Relaxed structures from a DFT study of Hf on Nb's site at the 1/2⟨111⟩ edge dislocation in Nb (Im-3m)

They can include metastable forms and reference structures, such as a clean host or a free molecule. Learned potentials proposed many of the starting structures, and made any amorphous part.

The defect in the dipole's cell (HfNb413), relaxed in PBEsol with the first 230 atoms held:
414
Lattice="32.6508 0 0 0.5205 27.8185 -2.6723 0 0 8.0168" pbc="T T T"
Nb 25.284 17.039 -1.354
Nb 22.582 17.095 -1.353
Nb 23.793 21.912 -1.389
Nb 20.648 22.086 -1.402
Nb 17.668 22.239 -1.383
Nb 23.89 26.363 -1.35
Nb 20.927 26.477 -1.362
Nb 17.927 26.644 -1.361
Nb 14.924 26.809 -1.356
Nb 19.906 17.304 -1.349
Nb 17.246 17.505 -1.334
Nb 26.84 26.405 -1.327
Nb 3.302 5.685 -0.053
Nb 6.39 5.885 -0.086
Nb 21.847 19.557 -0.133
Nb 19.237 19.814 -0.052
Nb 19.835 24.319 -0.05
Nb 24.354 0.816 -0.009
Nb 21.44 0.858 -0.006
Nb 27.271 0.87 -0.011
Nb 18.482 0.978 -0.004
Nb 15.481 1.141 0.003
Nb 12.477 1.31 0.004
Nb 21.5 5.403 -0.008
Nb 24.36 5.384 -0.013
Nb 27.224 5.407 -0.016
Nb 18.624 5.462 0.002
Nb 30.104 5.469 -0.021
Nb 0.351 5.561 -0.037
Nb 15.724 5.557 0.021
Nb 12.765 5.692 0.037
Nb 21.573 10.046 -0.038
Nb 24.371 10.016 -0.019
Nb 27.172 10.042 0.006
Nb 18.805 10.137 -0.041
Nb 29.946 10.129 0.016
Nb 16.091 10.279 -0.03
Nb 13.425 10.468 -0.014
Nb 24.377 14.71 -0.019
Nb 21.621 14.776 -0.034
Nb 27.14 14.761 -0.001
Nb 18.927 14.946 -0.017
Nb 16.256 15.135 0.001
Nb 24.396 19.438 -0.031
Nb 25.882 24.14 0.009
Nb 22.866 24.154 -0.032
Nb 16.822 24.494 -0.044
Nb 9.659 5.895 0.06
Nb 4.67 8.166 1.25
Nb 7.227 8.385 1.241
Nb 20.5 3.145 1.339
Nb 23.394 3.094 1.328
Nb 26.281 3.11 1.319
Nb 17.57 3.249 1.349
Nb 29.187 3.184 1.31
Nb 32.135 3.3 1.299
Nb 2.482 3.455 1.286
Nb 5.515 3.633 1.29
Nb 8.533 3.694 1.328
Nb 20.587 7.726 1.312
Nb 23.418 7.691 1.316
Nb 26.255 7.699 1.328
Nb 29.085 7.746 1.334
Nb 17.778 7.8 1.318
Nb 31.895 7.833 1.331
Nb 15.009 7.916 1.344
Nb 2.006 7.959 1.305
Nb 20.691 12.442 1.295
Nb 23.449 12.367 1.309
Nb 26.223 12.377 1.333
Nb 28.975 12.471 1.346
Nb 17.977 12.588 1.302
Nb 15.299 12.77 1.318
Nb 23.482 17.05 1.316
Nb 26.185 17.077 1.317
Nb 20.791 17.225 1.321
Nb 18.135 17.444 1.333
Nb 24.929 21.908 1.348
Nb 21.684 22.006 1.252
Nb 18.651 22.197 1.285
Nb 21.92 26.427 1.311
Nb 24.873 26.358 1.333
Nb 27.831 26.449 1.347
Nb 18.929 26.586 1.311
Nb 15.924 26.755 1.314
Nb 14.587 3.4 1.363
Nb 11.556 3.588 1.361
Nb 12.324 8.103 1.392
Nb 9.76 8.363 1.449
Nb 22.695 19.476 2.53
Nb 31.067 5.497 2.647
Nb 1.327 5.598 2.631
Nb 4.307 5.744 2.611
Nb 7.445 5.911 2.619
Nb 22.504 10.029 2.639
Nb 19.723 10.1 2.63
Nb 16.988 10.227 2.637
Nb 22.532 14.739 2.639
Nb 19.82 14.884 2.649
Nb 20.125 19.745 2.602
Nb 17.428 19.921 2.644
Nb 20.848 24.253 2.623
Nb 17.82 24.44 2.623
Nb 22.415 0.834 2.666
Nb 25.322 0.824 2.663
Nb 19.474 0.93 2.667
Nb 28.252 0.904 2.662
Nb 16.484 1.085 2.673
Nb 13.477 1.254 2.675
Nb 19.585 5.438 2.669
Nb 22.454 5.392 2.662
Nb 25.314 5.388 2.658
Nb 28.182 5.424 2.655
Nb 16.697 5.521 2.687
Nb 13.761 5.641 2.702
Nb 10.708 5.841 2.738
Nb 25.306 10.019 2.662
Nb 28.101 10.064 2.683
Nb 30.86 10.171 2.688
Nb 14.311 10.4 2.653
Nb 11.655 10.622 2.663
Nb 25.303 14.714 2.66
Nb 17.146 15.073 2.667
Nb 25.23 19.433 2.723
Nb 23.873 24.131 2.653
Nb 26.89 24.174 2.693
Nb 5.519 8.267 3.889
Nb 22.733 21.94 3.919
Nb 21.468 3.121 4.008
Nb 24.356 3.092 3.997
Nb 27.246 3.13 3.988
Nb 18.552 3.208 4.018
Nb 30.165 3.218 3.98
Nb 0.478 3.348 3.967
Nb 15.587 3.345 4.031
Nb 12.568 3.525 4.036
Nb 6.523 3.672 3.973
Nb 9.539 3.677 4.014
Nb 21.529 7.71 3.985
Nb 24.364 7.689 3.992
Nb 27.2 7.711 4.003
Nb 18.711 7.77 3.987
Nb 30.025 7.771 4.008
Nb 0.172 7.871 3.996
Nb 15.926 7.873 4.006
Nb 2.905 8.016 3.965
Nb 13.208 8.029 4.043
Nb 8.07 8.384 3.988
Nb 21.606 12.408 3.969
Nb 24.373 12.36 3.989
Nb 27.144 12.4 4.012
Nb 18.876 12.534 3.97
Nb 16.19 12.708 3.986
Nb 24.383 17.029 3.989
Nb 21.682 17.154 3.994
Nb 19.022 17.378 4
Nb 16.354 17.561 4.016
Nb 19.643 22.148 3.95
Nb 16.693 22.278 3.967
Nb 22.907 26.388 3.986
Nb 25.856 26.374 4.014
Nb 19.931 26.53 3.982
Nb 16.925 26.699 3.984
Nb 10.613 8.295 4.126
Nb 26.003 21.923 4.066
Nb 23.555 19.439 5.239
Nb 20.999 19.66 5.246
Nb 23.385 0.819 5.338
Nb 26.294 0.843 5.334
Nb 20.46 0.89 5.339
Nb 29.24 0.946 5.333
Nb 17.484 1.03 5.343
Nb 14.479 1.197 5.348
Nb 20.543 5.418 5.339
Nb 23.407 5.386 5.333
Nb 26.268 5.395 5.329
Nb 29.142 5.445 5.326
Nb 32.032 5.528 5.313
Nb 2.31 5.639 5.299
Nb 5.342 5.82 5.266
Nb 23.437 10.02 5.318
Nb 26.24 10.027 5.343
Nb 20.645 10.069 5.304
Nb 17.893 10.18 5.306
Nb 15.199 10.337 5.321
Nb 12.541 10.544 5.335
Nb 23.452 14.719 5.317
Nb 26.226 14.729 5.34
Nb 20.717 14.826 5.315
Nb 18.036 15.011 5.334
Nb 18.34 19.873 5.304
Nb 24.876 24.126 5.34
Nb 21.859 24.197 5.301
Nb 18.825 24.383 5.294
Nb 15.83 24.543 5.306
Nb 17.661 5.49 5.352
Nb 14.746 5.596 5.37
Nb 11.752 5.76 5.393
Nb 8.58 5.912 5.356
Nb 29.026 10.093 5.359
Nb 31.768 10.217 5.36
Nb 26.088 19.455 5.444
Nb 31.147 3.257 6.648
Nb 1.477 3.4 6.634
Nb 3.794 8.084 6.621
Nb 6.368 8.347 6.551
Nb 22.526 12.383 6.646
Nb 19.78 12.485 6.64
Nb 22.432 3.104 6.676
Nb 25.318 3.097 6.667
Nb 19.529 3.174 6.687
Nb 28.215 3.155 6.657
Nb 16.581 3.294 6.699
Nb 13.58 3.459 6.709
Nb 10.547 3.64 6.699
Nb 7.53 3.692 6.659
Nb 19.647 7.746 6.658
Nb 22.473 7.699 6.658
Nb 25.31 7.691 6.669
Nb 28.143 7.726 6.677
Nb 16.848 7.834 6.669
Nb 30.961 7.8 6.679
Nb 1.093 7.912 6.66
Nb 14.101 7.968 6.701
Nb 8.903 8.386 6.742
Nb 25.299 12.364 6.67
Nb 28.062 12.431 6.688
Nb 17.082 12.647 6.652
Nb 14.409 12.833 6.669
Nb 11.458 8.194 6.768
Nb 27.981 17.197 -1.355
Nb 30.639 17.414 -1.361
Nb 0.671 17.582 -1.376
Nb 3.413 17.725 -1.365
Nb 6.21 17.744 -1.386
Nb 14.76 22.343 -1.366
Nb 9.029 22.444 -1.351
Nb 11.885 22.414 -1.355
Nb 6.173 22.476 -1.372
Nb 11.956 26.946 -1.353
Nb 9.036 27.009 -1.35
Nb 14.547 17.657 -1.322
Nb 9.004 17.798 -1.34
Nb 11.793 17.755 -1.323
Nb 27.05 21.976 -1.275
Nb 30.098 22.167 -1.311
Nb 33.035 22.284 -1.327
Nb 3.284 22.363 -1.331
Nb 29.821 26.55 -1.328
Nb 32.826 26.711 -1.337
Nb 3.167 26.866 -1.348
Nb 6.121 26.977 -1.347
Nb 30.232 0.993 -0.015
Nb 0.579 1.149 -0.026
Nb 3.583 1.308 -0.033
Nb 6.558 1.439 -0.029
Nb 9.506 1.443 -0.002
Nb 32.669 10.266 0.012
Nb 2.692 10.445 0
Nb 5.356 10.666 -0.003
Nb 10.761 10.687 -0.009
Nb 8.06 10.79 -0.005
Nb 29.841 14.922 -0.013
Nb 32.514 15.105 -0.024
Nb 2.554 15.281 -0.034
Nb 13.567 15.304 0.015
Nb 5.292 15.402 -0.029
Nb 10.836 15.418 0.012
Nb 8.065 15.457 -0.007
Nb 29.538 19.782 0.026
Nb 32.25 19.934 -0.005
Nb 2.348 20.044 -0.025
Nb 16.511 19.962 -0.018
Hf 5.231 20.11 -0.018
Nb 8.124 20.137 -0.009
Nb 10.914 20.115 -0.004
Nb 13.72 20.06 -0.003
Nb 28.909 24.284 0.027
Nb 31.924 24.459 0.021
Nb 2.242 24.596 0.003
Nb 13.866 24.628 -0.031
Nb 5.172 24.696 -0.002
Nb 8.072 24.735 -0.009
Nb 10.959 24.713 -0.022
Nb 26.939 19.524 0.104
Nb 31.682 12.626 1.342
Nb 1.709 12.809 1.333
Nb 4.394 12.99 1.315
Nb 12.625 12.956 1.338
Nb 7.132 13.098 1.322
Nb 9.904 13.09 1.343
Nb 28.867 17.274 1.318
Nb 31.528 17.472 1.308
Nb 1.571 17.629 1.299
Nb 15.454 17.612 1.347
Nb 4.315 17.702 1.322
Nb 7.12 17.809 1.306
Nb 9.931 17.792 1.344
Nb 1.342 22.319 1.342
Nb 15.724 22.312 1.299
Nb 7.105 22.428 1.317
Nb 9.973 22.437 1.324
Nb 12.841 22.394 1.316
Nb 30.822 26.606 1.343
Nb 1.174 26.766 1.331
Nb 4.159 26.911 1.322
Nb 12.939 26.908 1.32
Nb 7.097 26.998 1.324
Nb 10.003 26.995 1.321
Nb 12.716 17.731 1.352
Nb 28.093 22.054 1.379
Nb 31.082 22.213 1.358
Nb 4.222 22.443 1.356
Nb 1.581 1.202 2.643
Nb 4.579 1.359 2.639
Nb 0.755 15.169 2.646
Nb 3.459 15.322 2.641
Nb 6.214 15.433 2.646
Nb 3.346 20.066 2.629
Nb 14.844 24.589 2.637
Nb 11.92 24.687 2.646
Nb 31.228 1.043 2.654
Nb 10.492 1.411 2.675
Nb 7.541 1.463 2.651
Nb 0.912 10.321 2.681
Nb 3.578 10.519 2.668
Nb 6.257 10.725 2.67
Nb 8.961 10.78 2.669
Nb 28.046 14.807 2.669
Nb 30.732 14.984 2.655
Nb 14.469 15.252 2.684
Nb 11.749 15.391 2.687
Nb 8.988 15.456 2.669
Nb 27.786 19.622 2.747
Nb 30.431 19.843 2.687
Nb 0.53 19.975 2.662
Nb 14.656 20.033 2.667
Nb 6.196 20.121 2.706
Nb 9.018 20.132 2.671
Nb 11.845 20.101 2.674
Nb 29.92 24.348 2.701
Nb 32.921 24.506 2.689
Nb 3.221 24.639 2.678
Nb 6.144 24.71 2.665
Nb 9.031 24.731 2.656
Nb 3.492 3.518 3.958
Nb 29.882 12.517 4.019
Nb 32.577 12.687 4.011
Nb 2.602 12.876 4
Nb 13.519 12.896 4.003
Nb 5.298 13.04 3.986
Nb 8.055 13.112 4.001
Nb 10.819 13.057 4.018
Nb 27.086 17.131 3.988
Nb 29.751 17.348 3.987
Nb 32.419 17.531 3.975
Nb 2.488 17.675 3.973
Nb 13.636 17.697 4.024
Nb 5.261 17.764 3.976
Nb 8.066 17.802 3.994
Nb 10.868 17.777 4.019
Nb 29.102 22.118 4.043
Nb 32.057 22.248 4.026
Nb 2.31 22.345 4.012
Nb 5.198 22.418 4
Nb 8.071 22.44 3.994
Nb 10.934 22.426 3.992
Nb 13.802 22.37 3.983
Nb 28.823 26.499 4.018
Nb 31.823 26.659 4.013
Nb 2.174 26.813 4.001
Nb 5.143 26.946 3.996
Nb 13.929 26.861 3.99
Nb 8.065 27.003 3.994
Nb 10.978 26.975 3.992
Nb 32.23 1.093 5.322
Nb 2.584 1.255 5.314
Nb 5.571 1.403 5.313
Nb 11.483 1.362 5.349
Nb 8.524 1.464 5.334
Nb 1.804 10.382 5.349
Nb 4.463 10.597 5.339
Nb 9.859 10.742 5.339
Nb 7.157 10.77 5.339
Nb 28.945 14.861 5.337
Nb 31.624 15.047 5.324
Nb 1.654 15.227 5.316
Nb 4.373 15.374 5.315
Nb 7.14 15.44 5.325
Nb 9.914 15.443 5.35
Nb 31.34 19.892 5.345
Nb 1.461 20.009 5.319
Nb 15.585 20 5.335
Nb 4.261 20.089 5.272
Nb 9.962 20.125 5.335
Nb 12.787 20.083 5.34
Nb 4.197 24.661 5.348
Nb 7.11 24.734 5.334
Nb 9.995 24.723 5.325
Nb 12.891 24.661 5.316
Nb 15.364 15.195 5.351
Nb 12.663 15.35 5.361
Nb 28.652 19.71 5.39
Nb 7.115 20.127 5.351
Nb 27.898 24.224 5.371
Nb 30.928 24.403 5.371
Nb 1.261 24.55 5.357
Nb 4.505 3.579 6.631
Nb 30.785 12.569 6.689
Nb 0.819 12.749 6.68
Nb 3.494 12.933 6.666
Nb 11.726 13.01 6.688
Nb 6.21 13.077 6.661
Nb 8.985 13.103 6.681

The defect in the perfect supercell (HfNb215), relaxed in PBEsol with the first 40 atoms held:
216
Lattice="22.6749 0 0 11.3375 20.8283 4.0084 0 0 8.0168" pbc="T T T"
Nb 14.172 0 0
Nb 15.117 0 2.672
Nb 15.117 9.257 2.672
Nb 9.448 13.886 2.672
Nb 12.282 13.886 2.672
Nb 15.117 13.886 2.672
Nb 17.951 13.886 2.672
Nb 14.172 2.314 4.008
Nb 14.172 6.943 4.008
Nb 14.172 11.571 4.008
Nb 22.675 16.2 4.008
Nb 25.509 16.2 4.008
Nb 28.344 16.2 4.008
Nb 13.227 0 5.345
Nb 13.227 9.257 5.345
Nb 10.393 13.886 5.345
Nb 13.227 13.886 5.345
Nb 16.061 13.886 5.345
Nb 18.896 13.886 5.345
Nb 24.565 18.514 5.345
Nb 27.399 18.514 5.345
Nb 12.282 11.571 6.681
Nb 15.117 11.571 6.681
Nb 20.785 16.2 6.681
Nb 23.62 16.2 6.681
Nb 26.454 16.2 6.681
Nb 29.288 16.2 6.681
Nb 14.172 9.257 8.017
Nb 11.338 13.886 8.017
Nb 14.172 13.886 8.017
Nb 17.006 13.886 8.017
Nb 25.509 18.514 8.017
Nb 13.227 11.571 9.353
Nb 16.061 11.571 9.353
Nb 21.73 16.2 9.353
Nb 24.565 16.2 9.353
Nb 27.399 16.2 9.353
Nb 30.233 16.2 9.353
Nb 23.62 18.514 10.689
Nb 26.454 18.514 10.689
Nb 17.004 -0.002 0
Nb 4.719 2.321 1.321
Nb 7.562 2.309 1.336
Nb 10.397 2.312 1.334
Nb 13.228 2.314 1.336
Nb 16.061 2.314 1.335
Nb 18.891 2.309 1.338
Nb 21.72 2.308 1.338
Nb 13.228 6.943 1.335
Nb 16.06 6.943 1.336
Nb 18.891 6.948 1.338
Nb 21.72 6.949 1.339
Nb 1.871 2.262 1.359
Nb 24.545 6.993 1.36
Nb 23.623 4.63 2.648
Nb 6.617 -0.002 2.669
Nb 9.45 -0.001 2.67
Nb 12.284 -0.001 2.672
Nb 20.78 -0.002 2.673
Nb 3.803 4.627 2.718
Nb 6.624 4.629 2.671
Nb 9.452 4.628 2.673
Nb 12.285 4.629 2.67
Nb 15.117 4.628 2.672
Nb 17.947 4.629 2.675
Nb 20.779 4.629 2.679
Nb 6.618 9.259 2.668
Nb 9.45 9.258 2.671
Nb 12.284 9.258 2.672
Nb 17.948 9.26 2.673
Nb 20.78 9.259 2.674
Nb 23.614 9.272 2.674
Nb 26.458 9.261 2.668
Nb 20.786 13.886 2.672
Nb 26.456 13.888 2.673
Nb 29.29 13.887 2.672
Nb 2.835 2.304 4.006
Nb 5.675 2.311 3.999
Nb 8.513 2.312 4.006
Nb 11.342 2.313 4.006
Nb 17.003 2.313 4.009
Nb 19.832 2.311 4.01
Nb 22.67 2.311 4.011
Nb 5.674 6.946 4.001
Nb 8.513 6.946 4.005
Nb 11.342 6.945 4.006
Nb 17.002 6.944 4.01
Nb 19.832 6.946 4.009
Nb 22.669 6.947 4.014
Nb 25.509 6.952 4.004
Nb 8.505 11.573 4.008
Nb 11.339 11.572 4.008
Nb 17.005 11.572 4.009
Nb 19.839 11.574 4.008
Nb 22.674 11.572 4.008
Nb 25.509 11.578 4.007
Nb 28.343 11.571 4.007
Nb 11.336 16.198 4.008
Nb 14.171 16.197 4.008
Nb 17.007 16.198 4.009
Nb 19.841 16.199 4.008
Nb 31.177 16.198 4.008
Nb 14.172 20.816 4.005
Nb 17.013 20.823 4.01
Nb 22.678 20.826 4.009
Nb 31.172 20.823 4.009
Nb 7.564 -0.001 5.341
Nb 16.06 -0.001 5.345
Nb 18.894 -0.001 5.345
Nb 7.566 4.629 5.335
Nb 10.398 4.629 5.34
Nb 13.227 4.629 5.343
Nb 16.06 4.629 5.346
Nb 18.893 4.629 5.341
Nb 21.721 4.629 5.341
Nb 24.542 4.629 5.29
Nb 7.564 9.259 5.342
Nb 10.396 9.26 5.343
Nb 16.06 9.258 5.345
Nb 18.894 9.258 5.346
Nb 21.727 9.26 5.347
Nb 24.56 9.262 5.346
Nb 27.404 9.272 5.34
Nb 7.558 13.885 5.345
Nb 21.728 13.888 5.343
Nb 24.564 13.888 5.343
Nb 27.399 13.887 5.345
Nb 10.389 18.509 5.343
Nb 13.227 18.507 5.342
Nb 16.063 18.508 5.345
Nb 18.896 18.515 5.345
Nb 21.731 18.512 5.345
Nb 30.23 18.512 5.344
Nb 4.722 4.627 5.362
Nb 3.799 2.263 6.651
Nb 6.624 2.308 6.674
Nb 9.454 2.309 6.677
Nb 12.284 2.314 6.68
Nb 15.117 2.314 6.681
Nb 17.948 2.312 6.681
Nb 20.784 2.31 6.678
Nb 23.624 2.321 6.687
Nb 6.625 6.949 6.675
Nb 9.453 6.949 6.677
Nb 12.284 6.943 6.68
Nb 15.116 6.943 6.68
Nb 17.948 6.945 6.682
Nb 20.783 6.948 6.678
Nb 23.626 6.936 6.691
Nb 26.474 6.995 6.651
Nb 6.617 11.575 6.681
Nb 9.45 11.574 6.681
Nb 17.95 11.573 6.68
Nb 20.785 11.572 6.68
Nb 23.618 11.579 6.679
Nb 26.454 11.579 6.681
Nb 9.448 16.2 6.68
Nb 12.282 16.198 6.68
Nb 15.118 16.198 6.682
Nb 17.953 16.199 6.682
Nb 12.276 20.814 6.682
Nb 15.121 20.823 6.676
Nb 29.285 20.826 6.681
Hf 2.834 4.627 8.012
Nb 5.73 4.628 8.013
Nb 8.519 4.629 8.012
Nb 11.338 4.629 8.014
Nb 14.172 4.628 8.016
Nb 17.007 4.629 8.017
Nb 19.826 4.628 8.019
Nb 22.615 4.629 8.015
Nb 5.674 9.262 8.017
Nb 8.509 9.263 8.015
Nb 11.34 9.259 8.017
Nb 17.004 9.259 8.016
Nb 19.835 9.262 8.018
Nb 22.669 9.262 8.013
Nb 25.509 9.269 8.016
Nb 8.504 13.887 8.017
Nb 19.84 13.887 8.017
Nb 22.674 13.888 8.016
Nb 25.51 13.889 8.017
Nb 28.345 13.888 8.017
Nb 11.337 18.514 8.016
Nb 14.172 18.509 8.016
Nb 17.006 18.515 8.016
Nb 19.842 18.512 8.017
Nb 22.676 18.514 8.016
Nb 28.342 18.514 8.017
Nb 31.176 18.512 8.016
Nb 4.72 6.936 9.34
Nb 16.068 20.814 9.349
Nb 7.561 6.947 9.352
Nb 10.397 6.945 9.351
Nb 7.559 11.571 9.353
Nb 10.394 11.573 9.354
Nb 18.893 11.574 9.352
Nb 21.726 11.576 9.351
Nb 24.565 11.579 9.35
Nb 27.4 11.577 9.353
Nb 10.391 16.198 9.352
Nb 13.226 16.198 9.351
Nb 16.062 16.199 9.354
Nb 18.895 16.201 9.353
Nb 13.223 20.824 9.353
Nb 21.734 20.826 9.352
Nb 33.063 20.826 9.355
Nb 23.619 13.887 10.688
Nb 12.28 18.508 10.688
Nb 15.116 18.507 10.691
Nb 17.955 18.51 10.69
Nb 20.788 18.512 10.69
Nb 29.287 18.513 10.688
Nb 32.122 18.514 10.688
Nb 19.847 20.824 12.023
Nb 34.006 20.823 12.022
